Simulation summary

alpha-Ga2O3 (#167), neutral vacant gallium site (Vac(Ga)), 40-atom cell by BLYP+D3 -> total spin moment m_s of the cell 3 μ_B, maximum spin magnetic moment on a single atom 0.406 μ_B
tetragonal Sr2FeO3Cl (#129), nitrogen-on-oxygen substitution (N(O)) (next to 2 Fe), 8.33% N by GGA-PBEsol -> total spin moment m_s of the cell 16.73 μ_B, maximum spin magnetic moment on a single atom 3.417 μ_B
half-Heusler TiPtGe (F-43m), Ir substituting for Pt, 1 in 8 by r²SCAN (remark: doubtful: the moment doesn't fit the electron count, so bands are partly filled on this k-mesh) -> total spin moment m_s of the cell 0.778 μ_B, maximum spin magnetic moment on a single atom 0.099 μ_B
trigonal GaAl2N3 (#156), tin-on-gallium substitution (Sn(Ga)), 1 in 4 by GGA-PBEsol (remark: doubtful) -> total spin moment m_s of the cell 0.424 μ_B, maximum spin magnetic moment on a single atom 0.040 μ_B
perovskite KMgF3 (#221), neutral vacant magnesium site (Vac(Mg)), 40-atom cell by GGA-PBEsol -> total spin moment m_s of the cell 2 μ_B, maximum spin magnetic moment on a single atom 0.195 μ_B
monoclinic In4AlPAs4 (#8), neutral vacant arsenic site (Vac(As)) (site 2 of 4), 30-atom cell by GGA-PBE (remark: doubtful) -> total spin moment m_s of the cell 0.089 μ_B, maximum spin magnetic moment on a single atom 0.011 μ_B
rhombohedral Sc2InAlO6 (#146), silicon-on-aluminum substitution (Si(Al)), 1 in 4 by r²SCAN (remark: doubtful) -> total spin moment m_s of the cell 0.407 μ_B, maximum spin magnetic moment on a single atom 0.013 μ_B
monoclinic Mg3Cd2ZnSe6 (#8), phosphorus-on-selenium substitution (P(Se)) (site 5 of 6), 5.56% P by GGA-PBEsol -> total spin moment m_s of the cell 0.978 μ_B, maximum spin magnetic moment on a single atom 0.254 μ_B
ilmenite-type MnGeO3 (#148), neutral interstitial hydrogen atom (H(i)), 40-atom cell by GGA-PBE -> total spin moment m_s of the cell 0.926 μ_B, maximum spin magnetic moment on a single atom 4.798 μ_B
hexagonal La2O3 (P-3m1), Ce substituting for La, 1 in 12 by GGA-PBEsol -> total spin moment m_s of the cell 1 μ_B, maximum spin magnetic moment on a single atom 0.777 μ_B
Sc3In2N5 (R-3m), Si substituting for In, 1 in 6 by optB88-vdW (remark: doubtful) -> total spin moment m_s of the cell 0.363 μ_B, maximum spin magnetic moment on a single atom 0.048 μ_B
monoclinic Sc2InGaO6 (#8), fluorine-on-oxygen substitution (F(O)) (next to 1 Ga), 1 in 18 by r2SCAN+D3(BJ) -> total spin moment m_s of the cell 1 μ_B, maximum spin magnetic moment on a single atom 0.172 μ_B
orthorhombic AlGa2N3 (#44), neutral vacant nitrogen site (Vac(N)) (next to 1 Al and 3 Ga), 30-atom cell by PBEsol+D3 -> total spin moment m_s of the cell 0.998 μ_B, maximum spin magnetic moment on a single atom 0.237 μ_B
cubic AlN (#225), germanium-on-aluminum substitution (Ge(Al)), 1 in 16 by GGA-PBE (remark: doubtful: the moment doesn't fit the electron count, so bands are partly filled on this k-mesh) -> total spin moment m_s of the cell 0.580 μ_B, maximum spin magnetic moment on a single atom 0.142 μ_B
monoclinic GeSiN2O (#8), neutral vacant silicon site (Vac(Si)), 30-atom cell by GGA-PBEsol -> total spin moment m_s of the cell 4 μ_B
monoclinic ordered Ga0.25Al0.75N (#6), cadmium-on-aluminum substitution (Cd(Al)) (site 1 of 3), 1 in 12 by r²SCAN -> total spin moment m_s of the cell 1 μ_B, maximum spin magnetic moment on a single atom 0.402 μ_B